[r2SCAN meta-GGA] Os4B5 (P63/mmc): ΔE_f = -0.27 eV per atom
[r²SCAN+rVV10] LiPo₂Sc₂Te₂ (P3̄m1, no. 164): ΔE_f = -1.10 eV per atom
[DFT (PBE)] N₆Sr₂Ta₃ (C2/m, no. 12): ΔE_f = -1.06 eV per atom
[r2SCAN meta-GGA] CuSr (R3̄m, no. 166): ΔE_f = -0.08 eV per atom
[r²SCAN+rVV10] C₃Hg₂Ta₂Ti₂ (P3̄m1, no. 164): ΔE_f = -0.69 eV per atom
[r2SCAN meta-GGA] AcAlRhSi₂ (I4mm, no. 107): ΔE_f = -0.75 eV per atom
[r2SCAN meta-GGA] PtZn₂Zr (Fm3̄m, no. 225): ΔE_f = -0.59 eV per atom
[r²SCAN+rVV10] Au₂CaSc (Fm3̄m, no. 225): ΔE_f = -0.75 eV per atom
[r2SCAN meta-GGA] CsScO2 (P21/m): ΔE_f = -2.85 eV per atom
[r2SCAN meta-GGA] MgNiSn (Pnma, no. 62): ΔE_f = -0.28 eV per atom
[r2SCAN meta-GGA] Ni₃Sc₂ (Immm, no. 71): ΔE_f = -0.42 eV per atom
[r2SCAN meta-GGA] La2ThPO4 (P2/m): ΔE_f = -3.38 eV per atom
[r²SCAN+rVV10] Na2PbF6 (P42/mnm): ΔE_f = -2.61 eV per atom
[r²SCAN+rVV10] CuRh₂Se₄Tl (R3m, no. 160): ΔE_f = -0.41 eV per atom
[r2SCAN meta-GGA] SrGa₂ (strontium digallide) (P6/mmm, no. 191): ΔE_f = -0.60 eV per atom
[r²SCAN+rVV10] Y4C2PI (R-3m): ΔE_f = -1.08 eV per atom
[r²SCAN+rVV10] BaBiLi (P6₃/mmc, no. 194): ΔE_f = -1.03 eV per atom
[r²SCAN+rVV10] CdNa₂O₂ (I4/mmm, no. 139): ΔE_f = -1.29 eV per atom
[r2SCAN meta-GGA] WC (Fm-3m): ΔE_f = 0.32 eV per atom; vs experimental value: WC (P-6m2): formation enthalpy = -0.1973 eV/atom (298 K)
[optB86b-vdW] Cl₂Mg₂O (R3̄m, no. 166): ΔE_f = -2.26 eV per atom; vs experimental value: Cl2Mg2O (phase not stated): formation enthalpy = -2.711 eV/atom
[r2SCAN meta-GGA] LaAl4C3N (Cm): ΔE_f = -0.60 eV per atom
[r²SCAN+rVV10] antiperovskite Ca₃NTl: ΔE_f = -0.79 eV per atom
[r²SCAN+U] Bi₂MnO₆ (P4₂/mnm, no. 136): ΔE_f = -1.30 eV per atom
[r2SCAN meta-GGA] Pb2PdF6 (C2/m): ΔE_f = -2.16 eV per atom